r2SCAN predicts that La3MgIn2 (space group No. 123) has a V/N of 31.3 Å³/atom.
r2SCAN gives ZrTaMoIr (space group No. 216) a V/N of 17.0 Å³/atom.
r2SCAN gives CaRh4Zn8 (space group No. 139) a V/N of 15.4 Å³/atom.
r2SCAN predicts that W2RuIr9 (space group No. 123) has a V/N of 14.3 Å³/atom.
r2SCAN predicts that CaMgIn (space group No. 139) has a V/N of 28.3 Å³/atom.
r2SCAN+U+rVV10 gives RaFe2Cl8 (space group No. 2) a V/N of 29.7 Å³/atom.
r2SCAN+U gives Ce2In5Cl12 (space group C2/m) a V/N of 29.3 Å³/atom.
r2SCAN predicts that Ta4NbMn (space group No. 123) has a V/N of 16.7 Å³/atom.